NaZn$_{2}$GaCl$_{6}$ (sodium zinc gallium chloride) (C2/c) by r²SCAN+rVV10 shifted to the HSE06 gap => lowest photon energy with direct absorption coefficient α$_{dir}$ ≥ 1 μm⁻¹ 4.39 eV, calculated absorption onset relative to the band gap 0.06 eV, lowest photon energy with direct absorption coefficient α$_{dir}$ ≥ 10 μm⁻¹ 4.64 eV, direct optical absorption coefficient α at λ = 589 nm 0.00 per μm, ideal solar cell efficiency for a 0.5 μm thick absorber with direct absorption only 0.0 %
Ba$_{6}$GaSi$_{2}$ (barium gallium silicide) (Immm) by r2SCAN meta-GGA => number of 5p electrons per barium atom in filled states 6.0, Ba 5p-band center vs. E$_{F}$ (occupied states) -14.19 eV, number of 4s electrons per gallium atom in filled states 1.7, Ga 4s-band center vs. E$_{F}$ (occupied states) -5.18 eV, number of 4p electrons per gallium atom in filled states 3.2, Ga 4p-band center vs. E$_{F}$ (occupied states) -0.60 eV
Ni-Pt-Cu compound NiPtCu$_{2}$ (C2/m) by r2SCAN meta-GGA => C$_{44}$ 113 GPa, C$_{55}$ 66.8 GPa, C$_{66}$ 56.8 GPa, C$_{15}$ 15.2 GPa, C$_{25}$ 19.3 GPa, C$_{35}$ -50.3 GPa
Ba$_{4}$AsNI$_{2}$ (P2/m) by r²SCAN+rVV10 => density-of-states mass of conduction electrons 0.62 m_0, conduction-band effective DOS at 300 K 1.2e+19 cm^-3, energy distance from the lowest conduction band to the next 0.94 eV, effective mass of holes 4.6 m_0, m$_{h}$* (DOS) 5.8 m_0, N$_{V}$ (300 K) 3.5e+20 cm^-3
Ni-Cu-Zn compound NiCuZn$_{2}$ (Cmmm) by r2SCAN meta-GGA => magnitude of the Cu quadrupole coupling constant 12.5 MHz, highest NQR transition frequency for Cu 6.46 MHz, electric field gradient V$_{zz}$ at Zn -2.37 ×10²¹ V/m², EFG asymmetry parameter η at the Zn site 0.71, magnitude of the Zn quadrupole coupling constant 7.00 MHz, highest NQR transition frequency for Zn 1.94 MHz
C$_{14}$H$_{26}$N$_{2}$O$_{12}$Zn (P$\bar{1}$) by r²SCAN+rVV10 => number of 2p electrons per carbon atom in filled states 2.7, carbon 2p band centre (filled states only, valence band top at zero) -4.75 eV, number of 2p electrons per oxygen atom in filled states 4.9, oxygen 2p band centre (filled states only, valence band top at zero) -3.39 eV
Pd$_{6}$BiTe (palladium bismuth telluride) (P4/mmm) by r2SCAN meta-GGA => electric field gradient V$_{zz}$ at Bi -4.02 ×10²¹ V/m², EFG asymmetry parameter η at the Bi site 0.00, magnitude of the Bi quadrupole coupling constant 41.0 MHz, highest NQR transition frequency for Bi 6.83 MHz
RbBS$_{3}$ (P2$_{1}$/c) by r2SCAN meta-GGA => magnitude of the B quadrupole coupling constant 0.384 MHz, highest NQR transition frequency for B 0.192 MHz
Ti$_{3}$PtC$_{2}$ (titanium platinum carbide) (P6$_{3}$/mmc) by r2SCAN meta-GGA => absorptive part of the interband relative permittivity at 3 eV 16, absorptive part of the interband relative permittivity at 5 eV 10
CaAgSb (calcium silver antimonide) (Pnma) by r2SCAN meta-GGA => bulk modulus K 56 GPa
LaCrO4 (I41/amd) by r²SCAN+U => electron m* (∥ c) 1.4 m_0
CsLiPaTe$_{4}$ (cesium lithium protactinium telluride) (P2$_{1}$/m) by r²SCAN+rVV10 => density of states at the Fermi energy including spin-orbit interaction 0.26 per eV per atom
Pr-Mn-Al compound PrMn$_{4}$Al$_{8}$ (I4/mmm) by r2SCAN meta-GGA (remark: 4f moments left out) => volume scaling exponent of the magnetic moment 1.30, inverse volume compressibility 90.9 GPa
cubic perovskite LaTiO$_{3}$ by r²SCAN+U => inverse volume compressibility 189 GPa
Sc-Ni-Ru-Ga compound Sc$_{3}$NiRu$_{2}$Ga$_{3}$ (P$\bar{6}$2m) by r2SCAN meta-GGA => CIE L* 78, a* value -2, yellowness (b*) -1, chroma C* 2
Ca-Mn-Ni compound Ca$_{3}$MnNi$_{8}$ (R3m) by r2SCAN meta-GGA => magnetization M 0.59 μB/atom
Np3ZrP4 (Cmmm) by r2SCAN meta-GGA => calculated band gap 0.00 eV
Ba2CaPt4Ga3 (P-4m2) by r2SCAN meta-GGA => calculated band gap 0.00 eV
Ca2Ir3PdGe4 (P-4m2) by r2SCAN meta-GGA => ⟨V$_{Bader}$⟩(Ca) 13.2 Å3, ⟨V$_{Bader}$⟩(Ir) 24.2 Å3, ⟨V$_{Bader}$⟩(Pd) 19.2 Å3, ⟨V$_{Bader}$⟩(Ge) 15.8 Å3
Ca-Ni-Ga compound Ca$_{2}$Ni$_{3}$Ga$_{5}$ (Ibam) by r2SCAN meta-GGA => shortest Ni–Ga distance 2.41 angstrom, shortest Ca–Ga distance 3.02 angstrom
Sr-Pd-Cd compound SrPdCd$_{2}$ (Cmcm) by r2SCAN meta-GGA => CIE L* 84, a* value 4, yellowness (b*) 12, chroma C* 13
GeSiON$_{2}$ (P2$_{1}$) by r2SCAN meta-GGA => mean Bader charge on germanium atoms 2.31 e, mean Bader charge on silicon atoms 3.25 e, mean Bader charge on oxygen atoms -1.51 e, mean Bader charge on nitrogen atoms -2.02 e
Sr-Mg-Pd-Al compound Sr$_{2}$MgPd$_{3}$Al$_{4}$ (P$\bar{4}$m2) by r2SCAN meta-GGA => shear modulus G 18.4 GPa, Young's modulus E 50.8 GPa, negative ratio of transverse to axial strain 0.38, crystal density 4.96 g/cm^3, inverse volume compressibility 70.7 GPa, universal anisotropy factor A$_{U}$ 2.2
Hf8In (I4/mmm) by r2SCAN meta-GGA => volume per atom 22.2 Å^3/atom